| formula | case | theory | remark | IE of occupied level 20, numbered from the top with degenerate levels merged [eV] | IE of occupied level 21, numbered from the top with degenerate levels merged [eV] | IE of occupied level 22, numbered from the top with degenerate levels merged [eV] | IE of occupied level 23, numbered from the top with degenerate levels merged [eV] | IE of occupied level 24, numbered from the top with degenerate levels merged [eV] | IE of occupied level 25, numbered from the top with degenerate levels merged [eV] |
|---|---|---|---|---|---|---|---|---|---|
| gaseous InCl2(iPr-amd) | name: dichloro(N,N'-diisopropylacetamidinato)indium | G0W0@ωB97X-D3(BJ)//ωB97X-D3(BJ) | not checked against measurements | 20.7 | 22.7 | 23.3 | 23.8 | 23.9 | 24.6 |